{"formula": "Sc2BeSiO6", "sg": "P2_1/c", "xc": "HSE06", "calculated Eg^dir [eV]": 6.75}